DFT results

NaGa3 in I-4m2
functional: DFT-r2SCAN
net moment: 0.00 μB per atom

ScRbH2O in P4/mmm
functional: DFT-r2SCAN
net moment: 0.00 μB per atom

YRb3F6 in R-3
functional: DFT-r2SCAN
net moment: 0.00 μB per atom

Zr2Ca2S5 in P-3m1
functional: DFT-PBE
net moment: 0.00 μB per atom

Li2CoP2 in P-4m2
functional: DFT-r2SCAN
remark: the magnetic order is undecided
net moment: 0.11 μB per atom

Ir4CaBa2 in Immm
functional: DFT-r2SCAN
net moment: 0.08 μB per atom

VNaO3 in Cm
functional: DFT-r2SCAN
net moment: 0.00 μB per atom

GaCaBa2 in Cmmm
functional: DFT-r2SCAN
net moment: 0.22 μB per atom